According to r²SCAN, W substituting for Mo in HfMoSi (space group P31m) (1 in 9) has a ΔE_sub of 0.34 eV.
According to PBEsol, the (11-20) facet of AsGa2In2P3 (space group P3m1, #156) (8.0 Å film) has an electron affinity (EA) of 3.82 eV.
According to rSCAN, Mg3PdGa2Al3 (space group P31m) has a density of states within about 0.4 eV of the Fermi energy of 0.338 states/eV per atom.
According to r²SCAN, the (100) facet of MgSb2Sr2 (space group Cmc21, #36) (7.1 Å film) has an electron affinity (EA) of 3.25 eV.
According to r²SCAN, substitutional Ge on the vanadium site (Ge_V) in Cl6CsV (space group F-43m, #216) (1 in 4) has a total spin moment m_s of the cell of 1 μ_B and a largest local spin magnetic moment μ_spin of 0.115 μ_B.
According to LAK, Si3Sr2 (space group Cmcm, #63) has a density of states within about 0.4 eV of the Fermi energy of 0.422 states/eV per atom.
According to LDA, substitutional Bi on the Se site (Bi_Se) (next to 3 Zr) in PtSe2Te2Zr (space group P3m1, #156) (1 in 8) has a density of states within about 0.4 eV of the Fermi energy of 0.264 states/eV per atom.
At the r²SCAN+rVV10 level, substitutional Al on the Sn site (Al_Sn) (next to 3 Ge and 1 Si) in ordered Sn0.125Ge0.4375Si0.4375 (space group Pm, #6) (1 in 4) (remark: doubtful: it includes the strain energy of another functional's geometry) shows a ΔE_sub of -0.15 eV.
According to PBEsol, S6SeSn4Te (space group R3m, #160) has a computed band gap E_g of 0.17 eV.
According to PBEsol, the (10-10) facet of ordered Sn0.5Ge0.25Si0.25 (space group P-3m1, #164) (7.3 Å film, hydrogen-capped) has a work function Φ of 4.18 eV.
According to LDA, a 2D sheet of ordered WS1.5Te0.5 (space group C2/m, #12) (3 layers) (remark: doubtful) has an electron affinity (EA) of 4.59 eV.
At the PBEsol level, the (001) facet of pseudobrookite O5Sc2Ti (20.0 Å film) shows a computed band gap E_g of 3.21 eV.